Calculated properties

1. amorphous SiO2 with 4.1 F per nm², etch step (*O)3SiF + CHF3(g) → (*O)2SiF2 + *OCHF2 (CHF3 breaking the Si-O back bond), at the Si that starts bonded to F at 1.56, O at 1.61, O at 1.62 and O at 1.64 Å, whose 1.64 Å bond breaks, 1.45 nm² cell: r2SCAN+rVV10 (remark: one patch of a glass that a learned potential made; one site of one small amorphous model; the surface is metastable, as it has a lower form) equilibrium length of the product's new Si-F bond 1.56 Å, equilibrium length of the product's new O-C bond 1.36 Å